Simulation summary

* Li2W2O7 (lithium ditungstate) [#2], (001) surface plane: DFT-r2SCAN ionization energy 8.54 eV